Calculated properties

We ran r2SCAN ΔSCF on r2SCAN+rVV10 geometries on a surface W atom (bonded to 10 W, and to C and O of the adsorbate; 0.2 Å above the adsorbate-free surface's top heavy atom; one of 2 alike) beside reacted acetic acid (split into C2H4O (on W) and O (on W)) on bare W(110) surface (coverage = 0.88/nm2) (remark: its lab check passed, but had no case like this; other products may be lower) and found that its W 4f7/2 binding energy (referenced to the Fermi level, calibrated to one measured line) is 31.42 eV, its W 4f7/2 BE shift from the substrate signal is 0.03 eV, its W 4f7/2 XPS shift due to initial-state effects, measured from the substrate's own peak is 0.15 eV and its W 4f7/2 final-state shift vs. the substrate line is -0.12 eV.